Simulation summary

Task: estimate the r2SCAN, against HSE06's band edges result for a Sb-for-S substitution in ordered Mg0.75Cd0.25S (P-43m, no. 215).
Answer: donor ionisation energy (EC − ED) 2.38 eV, acceptor transition level relative to the valence band maximum 2.24 eV, ionization energy of the deepest defect level, measured from the nearer band edge 1.53 eV, defect luminescence band maximum 1.74 eV and classical barrier for nonradiative carrier capture 1.49 eV

Q: What does r2SCAN, against HSE06's band edges give for interstitial Pd in MgCdSi2P4 (I-4)?
A: The donor ionisation energy (EC − ED) is 1.66 eV and the ionization energy of the deepest defect level, measured from the nearer band edge is 0.45 eV.

Q: What does r2SCAN, against HSE06's band edges give for a C-for-S substitution in niningerite (magnesium monosulfide)?
A: The donor ionisation energy (EC − ED) is 2.44 eV, the acceptor transition level relative to the valence band maximum is 1.61 eV, the ionization energy of the deepest defect level, measured from the nearer band edge is 1.82 eV, the defect luminescence band maximum is 1.22 eV and the classical barrier for nonradiative carrier capture is 0.48 eV.

Q: What does r2SCAN, against HSE06's band edges give for interstitial Zn in Ca6Sn2O (Fm-3m)?
A: The donor ionisation energy (EC − ED) is 0.06 eV and the ionization energy of the deepest defect level, measured from the nearer band edge is 0.22 eV.

Task: estimate the a hydrogen-like model (on r2SCAN's band mass) result for interstitial Al in Ag2CuPSe4 (I-4) (remark: a hydrogen-like estimate).
Answer: donor ionisation energy (EC − ED) 0.01 eV

Q: What does r2SCAN, against HSE06's band edges give for H in an interstitial position in CsNaO3Ti (Cmcm, no. 63)?
A: The donor ionisation energy (EC − ED) is 1.14 eV, the ionization energy of the deepest defect level, measured from the nearer band edge is 1.14 eV, the acceptor transition level relative to the valence band maximum is 4.03 eV and the H⁺ interstitial formation energy at the top of the valence band (chemical potential from H2 gas) is -1.63 eV.

Q: What does r2SCAN+rVV10, against HSE06's band edges give for a Cu-for-Pb substitution in orthorhombic plumbous oxide?
A: The donor ionisation energy (EC − ED) is 2.02 eV, the acceptor transition level relative to the valence band maximum is 2.13 eV, the ionization energy of the deepest defect level, measured from the nearer band edge is 0.93 eV, the defect luminescence band maximum is 1.29 eV and the classical barrier for nonradiative carrier capture is 0.56 eV.

Q: What does r2SCAN, against HSE06's band edges give for interstitial Fe in Ba2ZnO3 (C2/c)?
A: The donor ionisation energy (EC − ED) is 1.35 eV and the ionization energy of the deepest defect level, measured from the nearer band edge is 2.17 eV.

Task: estimate the r2SCAN, against HSE06's band edges result for B on Ge's site in MgCdGe2P4 (I-4).
Answer: donor ionisation energy (EC − ED) 1.77 eV, acceptor transition level relative to the valence band maximum 0.41 eV and ionization energy of the deepest defect level, measured from the nearer band edge 0.41 eV

Q: What does a hydrogen-like model (on r2SCAN's band mass) give for Li in an interstitial position in Bi2O2Te (bismuth oxytelluride) (I4/mmm, no. 139) (remark: a hydrogen-like estimate)?
A: The donor ionisation energy (EC − ED) is 0.00 eV and the ionization energy of the deepest defect level, measured from the nearer band edge is 0.00 eV.

Q: What does r2SCAN+rVV10, against HSE06's band edges give for Co in an interstitial position in monoclinic gallium monotelluride (C2/m, no. 12)?
A: The donor ionisation energy (EC − ED) is 1.18 eV, the acceptor transition level relative to the valence band maximum is 1.00 eV and the ionization energy of the deepest defect level, measured from the nearer band edge is 0.68 eV.

Q: What does r2SCAN, against HSE06's band edges give for C in an interstitial position in zinc orthosilicate phase IV?
A: The donor ionisation energy (EC − ED) is 1.90 eV, the acceptor transition level relative to the valence band maximum is 3.95 eV and the ionization energy of the deepest defect level, measured from the nearer band edge is 1.90 eV.

Task: estimate the r2SCAN, against HSE06's band edges result for a Ru-for-B substitution in MgB7 (magnesium heptaboride) (Imma, no. 74).
Answer: donor ionisation energy (EC − ED) 0.50 eV, acceptor transition level relative to the valence band maximum 1.82 eV and ionization energy of the deepest defect level, measured from the nearer band edge 0.51 eV

Q: What does r2SCAN, against HSE06's band edges give for a S interstitial in ordered Mg0.5Zn0.5S (P-4m2, no. 115)?
A: The donor ionisation energy (EC − ED) is 3.31 eV, the acceptor transition level relative to the valence band maximum is 3.34 eV and the ionization energy of the deepest defect level, measured from the nearer band edge is 0.50 eV.

Q: What does r2SCAN, against HSE06's band edges give for interstitial Co in M-YTaO4 (C2/c)?
A: The donor ionisation energy (EC − ED) is 0.95 eV, the acceptor transition level relative to the valence band maximum is 5.04 eV and the ionization energy of the deepest defect level, measured from the nearer band edge is 2.68 eV.

Q: What does r2SCAN+rVV10, against HSE06's band edges give for As in an interstitial position in ordered Cd0.875Zn0.125Te (F-43m, no. 216)?
A: The donor ionisation energy (EC − ED) is 0.70 eV, the acceptor transition level relative to the valence band maximum is 1.09 eV and the ionization energy of the deepest defect level, measured from the nearer band edge is 0.70 eV.